{"compound": "thermal (non-plasma) ALD of MoSi2 on the Mo/Si-terminated tetragonal MoSi2(110) surface, MoCl4 first, then SiH2I2", "system": "doses: 10 Pa for 2 s then 100 Pa for 10 s, with 5 s purges", "method": "a mean-field microkinetic model on rev-vdW-DF2 (worse than guessing on published processes)", "remark": "this model missed its lab check; some by-products' volatility is assumed; no growth of MoSi2; that may be false, as this functional puts deposition too far uphill", "net growth per cycle of molybdenum at a deposition temperature of 100 °C [atoms/nm²]": 0.00, "net growth per cycle of silicon at a deposition temperature of 100 °C [atoms/nm²]": 0.00}
{"compound": "Mo5Si3 thermal ALD on Mo5Si3(110), Si-terminated, Mo((CH3)3CN)2(N(CH3)2)2 dose followed by SiH3Cl dose", "system": "doses: 10 Pa for 2 s then 100 Pa for 10 s, with 5 s purges", "method": "a mean-field microkinetic model on rev-vdW-DF2 (worse than guessing on published processes)", "remark": "this model missed its lab check; growth from the precursor alone may be false; the model has no sink for the precursor's carbon, so any that stays limits growth; some by-products' volatility is assumed; saturation is unsure, as dense layers rebuild the surface; no growth of Mo5Si3, with solid C favoured; that may be false, as this functional puts deposition too far uphill", "net growth per cycle of molybdenum at a deposition temperature of 100 °C [atoms/nm²]": 0.00, "net growth per cycle of silicon at a deposition temperature of 100 °C [atoms/nm²]": 0.00, "net growth per cycle of molybdenum at a deposition temperature of 200 °C [atoms/nm²]": 0.0059, "net growth per cycle of silicon at a deposition temperature of 200 °C [atoms/nm²]": 0.00}
{"compound": "Mo(PhEt)2/purge/N2H4/purge sequence for thermal Mo ALD on Mo(321)", "system": "doses: 10 Pa for 2 s then 100 Pa for 10 s, with 5 s purges, PhEt: ethylbenzene", "method": "a mean-field microkinetic model on RPBE//rev-vdW-DF2 (worse than guessing on published processes)", "remark": "this model missed its lab check; every site acts as a step edge in the model; the precursor already loosens a ligand as it lands; the model has no sink for the precursor's carbon, so any that stays limits growth; saturation is unsure, as dense layers rebuild the surface; no growth of Mo, with solid C favoured; that may be false, as this functional puts deposition too far uphill; a gap in growth may be false, as a full layer can jam in the model", "net growth per cycle of molybdenum at a deposition temperature of 200 °C [atoms/nm²]": 0.00}